First-principles data

According to r²SCAN+rVV10//rev-vdW-DF2, the reaction Co(acac)2(g) + SiCl4(g) + 3 H2(g) → CoSi(s) + 2 CH2CCHCCH(g) + 4 HCl(g) + 4 H2O(g) (acac: acetylacetonate) (remark: this method missed its lab check, putting depositions too far uphill) has an electronic reaction energy of 10.42 eV, a reaction free energy with each gas at 1 bar (200 °C) of 5.89 eV, a reaction free energy with each gas at 1 bar (300 °C) of 4.99 eV and a reaction free energy with each gas at 1 bar (400 °C) of 4.10 eV. According to harmonic transition-state theory on rev-vdW-DF2, the reaction CH3CH* → CH3* + CH* on Al/Ni-terminated NiAl(110) (remark: this method missed its lab check on barriers) has a log10 of the forward rate constant in s⁻¹ (200 °C) of 1.8, a log10 of the forward rate constant in s⁻¹ (300 °C) of 3.8, a log10 of the forward rate constant in s⁻¹ (400 °C) of 5.2 and a log10 of the backward rate constant in s⁻¹ (300 °C, per site at unit coverages) of 3.9. According to scalar-relativistic PBE0, the P + Pb system (two neutral atoms in free space) (most stable electronic state found within the spin-unrestricted approach) (remark: unlike r2SCAN's) has a net number of unpaired spins (0.3 Å apart) of 1 and a net number of unpaired spins (0.5 Å apart) of 1. At the r²SCAN+rVV10//rev-vdW-DF2 level, cobalt mononitride (CoN) (F4̄3m) (remark: not checked against measurements; has imaginary modes) shows a harmonic free energy of formation at 200 °C (from solid Co and N2 gas at 1 bar) of 0.263 eV/atom, a harmonic free energy of formation at 300 °C (from solid Co and N2 gas at 1 bar) of 0.303 eV/atom and a harmonic free energy of formation at 400 °C (from solid Co and N2 gas at 1 bar) of 0.342 eV/atom. According to optB88-vdW//rev-vdW-DF2, the reaction Rh(EtCp)(cod)* → Rh(EtCp)* + cod* on Rh(111) (cod: 1,5-cyclooctadiene) (remark: this method puts whole depositions too far uphill) has a reaction energy (each species adsorbed separately) of -1.31 eV. According to ωB97M-V//ωB97X-D3(BJ), the gas-phase DEA reaction WOCl₄(OH₂) + e⁻ → WOCl₃(OH₂)⁻ + Cl (remark: not checked against measurements; far from the other functionals; a ground state's spin is unsure) has a thermochemical threshold energy at 0 K of 0.47 eV. At the r²SCAN+rVV10 level, AlMeCl2 adsorbed on Si0.5Ge0.5(100)-(2×1), with one H on each dimer atom (associative (non-dissociative) adsorption at 0.82 nm⁻²) (remark: one random arrangement of the alloy) shows a net Bader charge on the adsorbate of -0.01 e and a vacuum level shift on adsorption of 0.19 eV. According to DFT (r2SCAN), an O atom (bonded to 2 In and 1 Ga; to 2 In, 1 Ga and 1 Zn without the defect; 3.16 Å from the defect) at an O vacancy holding one H (charge +1; as H on metal; the missing O was bonded to 1 In, 1 Ga and 2 Zn; nearest metals Zn at 1.7 Å, Zn at 1.8 Å, Ga at 2.1 Å, In at 3.0 Å and Zn at 3.2 Å) in a-InGaZnO₄ obtained at a quenching rate of 3 K ps⁻¹ (remark: not checked against measurements; a learned potential made the glass; includes a lasting rearrangement of the glass; without the cell's charged background, about 0.2 eV higher per unit of positive charge; with the core hole its sign may differ) has an initial-state O 1s binding-energy shift (relative to its element's mean in the defect-free film) of -0.17 eV and an initial-state O 1s binding-energy shift (relative to the same atom without the defect) of -0.21 eV. At the r²SCAN+rVV10 level, an M-phase (P21/c) Hf₀.₅Zr₀.₅O₂ (110) film with 16 layers of metal ions and vacuum on both sides (alternating Hf/Zr atomic layers, clean surfaces) (remark: not checked against measurements) shows a mean cation Bader charge in cation layer 1 (counted from the face with the higher vacuum level) of 2.59 e, a mean cation Bader charge in cation layer 2 (counted from the face with the higher vacuum level) of 2.64 e, a mean cation Bader charge in cation layer 3 (counted from the face with the higher vacuum level) of 2.66 e, a mean cation Bader charge in cation layer 4 (counted from the face with the higher vacuum level) of 2.66 e, a mean cation Bader charge in cation layer 5 (counted from the face with the higher vacuum level) of 2.66 e and a mean cation Bader charge in cation layer 6 (counted from the face with the higher vacuum level) of 2.66 e. According to RPBE//r²SCAN+rVV10, bis(tert-butylimido)bis(dimethylamido)molybdenum adsorbed on clean C54-TiSi₂(001) (A = 1.57 nm² per cell) (remark: not checked against measurements; includes a rearrangement of the surface; the adsorbed molecule has a nearly broken bond; the slab has a lower form) has a molecular adsorption energy (negative if bound) of 0.53 eV. At the HSE06 on r²SCAN geometries level, a Ga atom (bonded to 5 O; 3.62 Å from the defect) at interstitial H (charge -1; as H on metal; nearest metals Ga at 1.5 Å, Ga at 2.5 Å, In at 2.5 Å, Ga at 3.0 Å and Ga at 3.2 Å) in amorphous oxide of In and Ga in the atomic ratio 1:5 (remark: such values missed their lab check; a learned potential made the glass; usually not the lowest form at this charge; includes a lasting rearrangement of the glass) shows a quadrupole coupling C_Q of ⁷¹Ga of 23.0 MHz. According to rev-vdW-DF2, CH₃C(ads) on Ru(101̄1) (in-plane cell area 0.93 nm²) has a mean formation energy per adsorbate (8.6 per nm², against CH4(g) and H2(g)) of 0.85 eV, a mean formation energy per adsorbate (9.7 per nm², against CH4(g) and H2(g)) of 1.04 eV and a mean formation energy per adsorbate (10.8 per nm², against CH4(g) and H2(g)) of 1.22 eV. According to LAK, CaPtGe2 (Immm) (r2SCAN structure, axes a < b < c) has a mean Fermi velocity of 6.60 ×10⁵ m/s. At the unimolecular rate theory on PBE0-D3(BJ) level, gaseous Rh(hfac)(CO)2 (10 Pa in 100 Pa of N2, hfac: hexafluoroacetylacetonate) (remark: the same calculation in ωB97M-V missed its lab check on main-group rates) shows a log10 of an upper bound on the total one-step unimolecular decomposition rate in s⁻¹ (100 °C) of -13.3, a log10 of an upper bound on the total one-step unimolecular decomposition rate in s⁻¹ (200 °C) of -6.6, a log10 of an upper bound on the total one-step unimolecular decomposition rate in s⁻¹ (300 °C) of -2.2, a log10 of an upper bound on the total one-step unimolecular decomposition rate in s⁻¹ (400 °C) of 0.8 and a temperature at which an upper bound on the total one-step unimolecular decomposition rate reaches 0.01 s⁻¹ of 305 °C. According to CCSD(T)//PBE0-D3(BJ), the gas-phase reaction cyclo[C(CH2CH3)(SiI3)CHCHCHCH] → cyclo[CHCHCHCHCI(CH2CH3)] + SiI2 (remark: not checked against measurements) has a reaction enthalpy at 298 K of 271.1 kJ/mol. According to rev-vdW-DF2//r²SCAN+rVV10, HfCl4 adsorbed on a full inhibitor layer of 3-hexyne (bound by hexyne → C6H9* + ½ H2; 3.4 per nm²), less one molecule per cell, on clean Co(0001) surface (A = 1.47 nm² per cell) (remark: not checked against measurements) has a molecular adsorption energy (negative if bound) of -0.55 eV. According to LC-ωPBE-D3(BJ)/SMD//B3LYP-D4 with no outer waters, the aqueous conversion of [In(C3H4N2)(H2O)5]³⁺ (octahedral, singlet, ligand bound by 1 ring N, protonated at ring N) to [In(C3H4N2)(H2O)6]³⁺ (pentagonal bipyramidal, singlet, ligand bound by 1 ring N, protonated at ring N) (balanced by liquid water; ligand, in any protonation state: pyrazole) (remark: not checked against measurements; a structure keeps a stray imaginary mode) has a standard Gibbs energy change at 25 °C of 25.4 kJ/mol. According to r²SCAN+rVV10, the reaction Ru(cymene)(chd) → Ru(cymene)* + chd (with further changes of bonds; Ru(cymene)(chd) = (1,3-cyclohexadiene)(p-cymene)ruthenium) on amorphous SiO2 with 4.1 OH per nm² (1.45 nm² cell) (remark: one patch of a glass that a learned potential made; other bonds change too; the slab has a lower form) has a length of the new Ru-O bond in the product of 2.04 Å. At the DD-PBE0 on HSE06 geometries level, a defect pair of an O vacancy and a Ge-on-Al substitution in α-alumina (charge 0, spin 1/2, about C1 symmetry, nucleus: Al with 5 O at 1.85 to 1.97 Å, 2.91 Å from the atom with the most spin) (remark: the sign means little, as η is near 1) shows a quadrupole coupling eQVzz/h of ²⁷Al of 2.16 MHz. According to ωB97M-V//r²SCAN+rVV10, the reaction O-H* + Hf(NMe2)4 → O-Hf(NMe2)3* + HNMe2 (Hf(NMe2)4 = tetrakis(dimethylamido)hafnium) at a full inhibitor layer of 1,2,4-triazole (bound by triazole + OH* → C2H2N3* + H2O; 4.2 per nm²), less one molecule per cell, on amorphous HfO2 with 6.7 OH per nm² (1.19 nm² cell) (remark: not checked against measurements; one patch of a glass that a learned potential made; the top may be a constrained point on the way into the layer) has a transition-state energy (relative to the separated reactants) of -0.88 eV and a shift of the transition-state energy by the inhibitor (inhibited less uninhibited surface, each at its best site) of 1.25 eV. According to CCSD(T)//ωB97X-D3(BJ), e + BHBr → H + BBr+ + 2e (dissociative ionization, gas phase) (remark: not checked against measurements) has a thermochemical threshold energy at 0 K of 12.38 eV. At the r²SCAN+rVV10 level, initially bare monoclinic ZrO2(-111), after replacing 5.3 O per nm² by 2 Br each (1.33 nm² cell) (remark: a rebuilt layer, which a real surface needn't reach) shows a number of broken back bonds in the cell of 3. According to r²SCAN+rVV10//rev-vdW-DF2, the elementary step SiH₂OCH(CH₂N(CH₃)₂)(CH₃)* → SiHOCH(CH₂N(CH₃)₂)(CH₃)* + H* on the nickel-terminated (100) surface of δ-Ni₂Si (lattice parameters b < a < c) (remark: not checked against measurements) has a reaction energy (each species adsorbed separately) of 0.41 eV. According to DFT (r2SCAN), a P-on-Ca substitution in calcium fluoride (CaF₂) (Fm3̄m) has a unpaired electrons (charge -4) of 1. At the ωB97M-V//ωB97X-D3(BJ) level, the gas-phase dissociation BMe2(NHtBu) → BMe2 + NHtBu (remark: not checked against measurements) shows a bond dissociation energy at 0 K of 5.56 eV. According to DFT (PBEsol), polar orthorhombic (Pca21) HfO₂ with Ce on 6.25% of the cation sites (fully relaxed at zero stress, one Hf₃₀Ce₂O₆₄ special quasirandom structure, uniform switching path that exchanges the polar and spacer layers) (remark: not checked against measurements) has an energy of the reversed state relative to the start, with the dopants left in place of 0.0 meV per formula unit and a spontaneous polarization (half the charge switched along c) of 51.8 μC/cm². At the r²SCAN on HSE06 geometries level, a Si-on-N antisite in β-silicon nitride (P6₃/m) (charge 0, spin 1/2, on the N site with 3 Si at a mean 1.73 Å, about C3h symmetry, nucleus: N with 3 Si at 1.76 Å, 2.83 Å from the atom with the most spin, mean of 2 alike) (remark: this charge is never the stable one) shows a quadrupole coupling eQVzz/h of ¹⁴N of -2.20 MHz and a net spin on the atom (in its Voronoi cell) of 0.099 electrons. According to transition-state theory on rev-vdW-DF2//r²SCAN+rVV10, the reaction HfCp2Cl2 → C10H9Cl2Hf* + H* (by C-H scission, with the H going to the surface's N; HfCp2Cl2 = dichlorobis(cyclopentadienyl)hafnium) on pristine (100) surface of TiN (cell footprint 1.16 nm², gas pressure set to 10 Pa) (remark: this method missed its lab check on sticking probabilities; with estimated vibrations) has a log10 of the rate constant of the reaction from the adsorbed state in s⁻¹ (250 °C) of 4.9. At the r²SCAN-D4/SMD//B3LYP-D4 with 12 explicit outer waters level, the electrode reaction [Ce(OH)₃(H₂O)₄]⁺ + H⁺ + e⁻ ⇄ [Ce(OH)₂(H₂O)₅]⁺ in aqueous media (remark: the method's mean absolute error on like measurements is 0.30 V; Ce's f orbital was held fixed, which can move it by several kJ/mol) shows a standard reduction potential vs SHE of 0.54 V. According to DFT (r2SCAN), Pb (Fm-3m) (remark: not checked against measurements; the lattice has imaginary phonons at 295 K in one or more functionals) has a share of the Fermi surface area (open sheets) of 62 % and a share of the Fermi surface area (closed hole pockets) of 38 %. According to DFT (r2SCAN), InAs (F-43m) with Ge on 3.12% of the As sites (5.6×10²⁰ cm⁻³) (periodic array of neutral dopants, at the undoped r2SCAN+rVV10 lattice, no spin-orbit coupling) (remark: not checked against measurements) has a Fermi level below the valence band edge (undoped host with as many holes in jellium) of 0.181 eV. According to rev-vdW-DF2, substitutional Ta on one Si site 4.6 Å below the Si-terminated NiSi₂(111) surface has a height of Ta above the clean surface's top atoms of -4.55 Å, a displacement of Ta from the lattice site of 0.06 Å, a distance from Ta to the nearest Ni of 2.45 Å, a distance from Ta to the nearest Si of 2.72 Å, a Bader charge of Ta of 1.14 e and a largest displacement of a host atom of 0.23 Å.